{"formula": "wurtzite ZnO", "case": "cobalt-on-zinc substitution, total magnetic moment 4 μB for q = +1 and 3 μB for q = 0", "xc": "DFT-r2SCAN", "remark": "such barriers missed their lab check, and real ones can be far lower", "classical electron-capture energy barrier from the crossing of the configuration-coordinate curves, initial charge +1 [eV]": 0.00}
{"formula": "InGaZnO4", "sg": "P2/m", "case": "Hf on In's site next to a vacancy of Ga, with its cations ordered, on the In site with 6 O neighbours at a mean 2.19 Å, net spin 1 μB at charge +1 and 2 μB at charge 0, in a metastable form at charge +1", "xc": "DFT-r2SCAN", "remark": "may be a broken-symmetry spin state; one charge is never the lowest (negative U); one charge would lose its carrier to a band; such barriers missed their lab check, and real ones can be far lower", "classical barrier to hole trapping by the defect in charge state 0, from configuration-coordinate curves [eV]": 0.16}
{"formula": "4H-SiC", "sg": "P6_3mc", "case": "pair made of an oxygen interstitial and antisite silicon on the carbon sublattice, at the k site of C, total magnetic moment 1 μ_B for q = +1 and 0 μ_B for q = 0", "xc": "HISS", "remark": "one charge is never the lowest (negative U); from an extrapolated curve; such barriers missed their lab check, and real ones can be far lower", "classical barrier to hole trapping by the defect in charge state 0, from configuration-coordinate curves [eV]": 0.17}
{"formula": "monoclinic HfO2", "case": "pair made of a vacancy on the oxygen sublattice and a carbon-on-oxygen substitution, on O bonded to 4 Hf at 2.20 Å on average and O bonded to 3 Hf at 2.08 Å on average, magnetization 0 μB per cell at charge 0 and 1 μB per cell at charge -1", "xc": "DFT-r2SCAN", "remark": "the host also self-traps holes; such barriers missed their lab check, and real ones can be far lower", "classical barrier to hole trapping by the defect in charge state -1, from configuration-coordinate curves [eV]": 2.03, "Marcus barrier height for hole trapping at the defect with charge -1 [eV]": 1.90}
{"formula": "wurtzite AlN", "sg": "P63mc", "case": "Cr on Al's site, net spin 1 μB at charge +2 and 2 μB at charge +1", "xc": "DFT-r2SCAN", "remark": "such barriers missed their lab check, and real ones can be far lower", "classical barrier to hole trapping by the defect in charge state +1, from configuration-coordinate curves [eV]": 0.16, "Marcus barrier height for hole trapping at the defect with charge +1 [eV]": 0.16}
{"formula": "zinc-blende GaP", "case": "nickel-on-gallium substitution, total magnetic moment 3 μB for q = 0 and 2 μB for q = -1", "xc": "HISS", "remark": "the carrier changes its orbital on the way; a real capture probably passes through an excited state; from an extrapolated curve; such barriers missed their lab check, and real ones can be far lower", "classical barrier to hole trapping by the defect in charge state -1, from configuration-coordinate curves [eV]": 0.01}
{"formula": "HfZrO4", "sg": "Pc", "case": "germanium-on-hafnium substitution, total magnetic moment 1 μB for q = -1 and 0 μB for q = -2", "xc": "DFT-r2SCAN", "remark": "one charge is never the lowest (negative U); the host also self-traps holes; such barriers missed their lab check, and real ones can be far lower", "classical barrier to hole trapping by the defect in charge state -2, from configuration-coordinate curves [eV]": 0.84, "Marcus barrier height for hole trapping at the defect with charge -2 [eV]": 0.67}
{"formula": "β-Ga2O3", "sg": "C2/m", "case": "Li on Ga's site next to a vacancy of O, on the Ga site with 4 O neighbours at a mean 1.84 Å and the O site with 3 Ga neighbours at a mean 1.91 Å, net spin 1 μB at charge +1 and 0 μB at charge 0", "xc": "DD-r2SCAN", "remark": "the host also self-traps holes; from an extrapolated curve; such barriers missed their lab check, and real ones can be far lower", "classical barrier to hole trapping by the defect in charge state 0, from configuration-coordinate curves [eV]": 0.05}